Computed values

Mo9PtNiCu (P4mm), under biaxial strain of +2.4% in the (001) plane by MACE-MPA-0 (machine-learned potential) -> energy relative to the unstrained cell 6.080 meV/atom, mean in-plane stress, positive in tension 2.469 GPa